Simulation summary

Within B3LYP-D4/C-PCM with 12 explicit outer waters, the aqueous [Hf(C2O4)(OH)4]²⁻ ion (octahedral, singlet, ligand bound by 2 carboxyl O; ligand, in any protonation state: oxalate) is found to have a mean length of the Hf–O bonds to the ligand's carboxyl donors of 2.239 angstrom, a ⟨r(Hf–O_OH)⟩ of 2.068 angstrom, a n_HB donated to outer-shell waters of 4 and a number of hydrogen bonds accepted from outer-sphere water molecules of 11.